* monoclinic Ru2Cr (space group C2/m, monoclinic), biaxially strained by +2.4% in the (001) plane, cell otherwise fixed: DFT (PBEsol) density of states within about 0.2 eV of the Fermi energy 1.082 states/eV per atom, E(ε) − E(0) 29.47 meV/atom, mean in-plane stress σ∥ (positive = tensile) 15.56 GPa
* tetragonal IrCr5 (space group P4/mmm, tetragonal), pressure: 4 GPa: DFT (PBEsol) (remark: doubtful: the average over energy may be far from the value at the Fermi level itself, and can even change the other way) density of states within about 0.2 eV of the Fermi energy 1.014 states/eV per atom
* tetragonal WTaN (space group P4/nmm, tetragonal): r2SCAN meta-GGA density of states within about 0.2 eV of the Fermi energy 0.252 states/eV per atom
* tetragonal WZr2Si2 (space group P4/mbm, tetragonal), biaxially strained by +2.4% in the (001) plane, cell otherwise fixed: DFT (PBEsol) density of states within about 0.2 eV of the Fermi energy 0.344 states/eV per atom, E(ε) − E(0) 25.56 meV/atom, mean in-plane stress σ∥ (positive = tensile) 9.967 GPa
* hexagonal NbAlCN (space group P-6m2, hexagonal): TPSS density of states within about 0.2 eV of the Fermi energy 0.441 states/eV per atom
* tetragonal MoCa2O4 (space group I4/mmm, tetragonal): OFR2 density of states within about 0.2 eV of the Fermi energy 0.366 states/eV per atom
* alpha′-InAg3: vdW-DF3-opt2 density of states within about 0.2 eV of the Fermi energy 0.306 states/eV per atom, mean magnitude of the group velocity on the Fermi surface 12.02 10⁵ m/s
* tetragonal Pd2Ag3Rh (space group P4/mmm, tetragonal): DFT (PBEsol) density of states within about 0.2 eV of the Fermi energy 0.850 states/eV per atom, spin polarization ratio near the Fermi energy -30.18 %, maximum local spin moment 0.634 μB
* tetragonal CdAu3 (space group I4/mmm, tetragonal), uniaxially strained by -2% along [110]: BEEF-vdW density of states within about 0.2 eV of the Fermi energy 0.297 states/eV per atom, mean magnitude of the group velocity on the Fermi surface 13.34 10⁵ m/s, E(ε) − E(0) 2.018 meV/atom, stress along the uniaxial loading direction (positive for tension) -1.664 GPa
* tetragonal GaInLu2 (space group P4/mmm, tetragonal): DFT-LDA (remark: doubtful) density of states within about 0.2 eV of the Fermi energy 0.603 states/eV per atom, mean magnitude of the group velocity on the Fermi surface 4.200 10⁵ m/s
* Sr2Pd2Al (space group Fdd2): DFT (PBEsol) density of states within about 0.2 eV of the Fermi energy 0.535 states/eV per atom
* trigonal AlTa2Zr3C2 (space group P3m1, trigonal): DFT-LDA density of states within about 0.2 eV of the Fermi energy 0.662 states/eV per atom
* cubic AlNiCoNb (space group F-43m, cubic), (001) plane strained biaxially by -1%: DFT (PBEsol) density of states within about 0.2 eV of the Fermi energy 1.005 states/eV per atom, mean magnitude of the group velocity on the Fermi surface 2.078 10⁵ m/s, spin polarization ratio near the Fermi energy -21.99 %, maximum local spin moment 0.464 μB, magneto-crystalline anisotropy energy per atom (positive values indicate an easy axis) -0.003 meV/atom, magnetocrystalline anisotropy energy per unit volume (positive values favor an easy axis) -0.040 MJ/m³
* orthorhombic PtRh7 (space group Fmm2, orthorhombic): DFT (PBEsol) density of states within about 0.2 eV of the Fermi energy 1.687 states/eV per atom
* orthorhombic Ni3MnFe (space group Cmcm, orthorhombic): SOGGA density of states within about 0.2 eV of the Fermi energy 0.877 states/eV per atom, spin polarization ratio near the Fermi energy -44.27 %, maximum local spin moment 3.192 μB
* hexagonal Sn3GaPd2Sc3 (space group P-6, hexagonal): r2SCAN meta-GGA density of states within about 0.2 eV of the Fermi energy 0.484 states/eV per atom